Simulation summary

| compound | space group | system | method | result |
|---|---|---|---|---|
| LiScO2 | P4/nmm | - | DFT-r2SCAN | volume 10.4 Å³/atom |
| Be1 Cu1 Ga1 Se3 | Cc, no. 9 | reaction: uptake_O2 | the RPA on a reaction (on r2SCAN's orbitals) | energy given off on taking up O2 by the RPA 8.37 eV per molecule |